Computed values

formula; space group; theory; remark; energy of mixing ΔE_mix (reference states: Ga₂Te₅ and In₂Te₅, both in space group I4/m) [meV per atom]
InGaTe₅; I4̄, #82; HSE06; doubtful: it includes the strain energy of another functional's geometry; 4.714